DFT results

We ran r2SCAN on Na3OI (Pm-3m) and found that its V/N is 20.3 Å^3/atom.
When Sc2SnSb (Cmcm) is calculated with r2SCAN, the closest Sc–Sb contact distance is 2.85 Å and the closest Sc–Sn contact distance is 2.97 Å.
We ran r2SCAN on Au7Pd5Ba (Imm2) and found that its average interband ε₂ between 800 and 2500 nm is 38.
We ran r2SCAN on CuYLa2 (P4mm) and found that its fractional change in magnetic moment per fractional change in volume is 0.88 and its hydrostatic bulk modulus is 39.1 GPa.
We ran r²SCAN+rVV10 on HgAgBr3 (Cmc2_1) and found that its electric field gradient (EFG) V_zz at silver nuclei is -2.36 ×10²¹ V/m² and its (V_xx − V_yy)/V_zz at the Ag site is 0.64.
We ran r²SCAN + SOC on TiFe4Au (F-43m) and found that its orbital moment per Ti atom (M ∥ a) is -0.038 μ_B, its orbital moment per Fe atom (M ∥ a) is 0.038 μ_B and its orbital moment per Au atom (M ∥ a) is 0.052 μ_B.
When Bi2Te2S (R3m) is calculated with r²SCAN+rVV10, the CBM effective mass is 0.25 mₑ.
When Y6GeS5 (C2/m) is calculated with r2SCAN, the average QTAIM atomic volume of Y is 15.4 Å3, the average QTAIM atomic volume of Ge is 32.3 Å3 and the average QTAIM atomic volume of S is 27.6 Å3.
We ran r2SCAN on Sn8Mg4Ba (I4/mmm) and found that its N_5d(E_F) of Ba in states/(eV·Ba atom) is 0.59, its N_5s(E_F) of Sn in states/(eV·Sn atom) is 0.099 and its N_5p(E_F) of Sn in states/(eV·Sn atom) is 0.46.
When Hg2PbTeO6 (R-3) is calculated with r2SCAN, the closest Te–O contact distance is 1.94 Å, the closest Hg–O contact distance is 2.20 Å and the closest Pb–O contact distance is 2.49 Å.
We ran r²SCAN+rVV10 on Bi6La5Ca (C2/m) and found that its bulk elastic modulus is 49 GPa.
When Np2CuLiO2Te2 (P-4m2) is calculated with r2SCAN, the abs(C_Q) for Cu is 4.20 MHz, the Cu NQR frequency ν_NQR (highest line) is 2.20 MHz, the electric field gradient (EFG) V_zz at tellurium nuclei is -12.3 ×10²¹ V/m² and the (V_xx − V_yy)/V_zz at the Te site is 0.22.